Simulation summary

r²SCAN predicts that ScNi2 (Fd-3m) has a lowest optical phonon at the zone centre (negative if imaginary) of 121.7 cm⁻¹.

SevenNet-l3i5 (machine-learned potential) gives monoclinic MoRu2HfO8 (P2/m, #10) a lowest optical phonon at the zone centre (negative if imaginary) of 78.40 cm⁻¹.